Simulation summary

When L12 Pt3Sc (Pm-3m) is calculated with r2SCAN (remark: doubtful), the density of states within about 0.4 eV of the Fermi level is 0.612 states/eV per atom.
When tetragonal MnMgN2 (I-42d) is calculated with r2SCAN (remark: doubtful), the density of states within about 0.4 eV of the Fermi level is 0.579 states/eV per atom.
We ran PBE on a neutral oxygen-site vacancy (next to 1 Ta and 1 Ti) in trigonal Ti2TaBa3O9 (P-3m1) (supercell size: 30 atoms) and found that its density of states within about 0.4 eV of the Fermi level is 0.314 states/eV per atom.
When tetragonal TaZrHfN3 (I4mm) is calculated with vdW-DF, the density of states within about 0.4 eV of the Fermi level is 0.323 states/eV per atom.